crystal  symmetry  method  computed lowest direct band-gap energy E$_{dir}$ [eV]
W4Se3Te5  P3m1  LDA  0.862